r2SCAN meta-GGA run on Cu in Fm-3m, (111) cleavage through a layer of substitutional Ca on Cu sites, 4.52 Ca per nm² or 1 per 4 primitive cells of the plane, neutral cell, cut between atomic planes 2.06 Å apart finished: decohesion energy without relaxation at a separation of 2.2 Å beyond the equilibrium interplanar spacing = 2.286 J m-2, ideal work of separation (rigid, fully separated) = 2.524 J m-2
r2SCAN meta-GGA run on Al in Fm-3m, cleavage through a sheet of As on Al sites in the (111) plane, 3.63 As per nm² or 1 per 4 primitive cells of the plane, neutral cell, cut between atomic planes 2.30 Å apart finished: decohesion energy without relaxation at a separation of 2.2 Å beyond the equilibrium interplanar spacing = 1.365 J m-2, ideal work of separation (rigid, fully separated) = 1.553 J m-2
r2SCAN meta-GGA run on AlN in P63mc, (10-10) cleavage through a layer of interstitial H, wurtzite structure, 12.95 H per nm² or 2 per primitive cell of the plane, neutral cell, cut between atomic planes 1.79 Å apart, with Al and N outermost on both sides (remark: the guests' form in the crystal is probably only metastable) finished: ideal work of separation (rigid, fully separated) = 4.558 J m-2
DFT (PBEsol) run on Co in P63/mmc, cleavage through a sheet of Sc on Co sites in the (0001) plane, 4.78 Sc per nm² or 1 per 4 primitive cells of the plane, neutral cell, cut between atomic planes 1.98 Å apart finished: decohesion energy without relaxation at a separation of 0.25 Å beyond the equilibrium interplanar spacing = 0.360 J m-2, decohesion energy without relaxation at a separation of 0.45 Å beyond the equilibrium interplanar spacing = 0.936 J m-2, decohesion energy without relaxation at a separation of 0.56 Å beyond the equilibrium interplanar spacing = 1.288 J m-2, decohesion energy without relaxation at a separation of 0.65 Å beyond the equilibrium interplanar spacing = 1.577 J m-2, decohesion energy without relaxation at a separation of 0.9 Å beyond the equilibrium interplanar spacing = 2.329 J m-2, decohesion energy without relaxation at a separation of 1.4 Å beyond the equilibrium interplanar spacing = 3.467 J m-2